First-principles data

r2SCAN run on Cu3Au-type HfRh3, (111) facet, HfRh3-terminated, with HfRh3 beneath finished: direction-averaged surface stress (tensile positive) = 1.7 N/m
r2SCAN run on Sr2Ag(AsO4)2 [C2/m], (001) facet, O-terminated, with O and Sr beneath finished: direction-averaged surface stress (tensile positive) = 0.6 N/m
r2SCAN run on TmPd2Si2 [I4/mmm], (101) surface, ending in half a plane of Tm over Pd finished: direction-averaged surface stress (tensile positive) = 0.6 N/m
r2SCAN run on Ca3BN3 [P4/mmm], (110) facet, Ca3BN3-terminated, with Ca3BN3 beneath finished: direction-averaged surface stress (tensile positive) = 1.6 N/m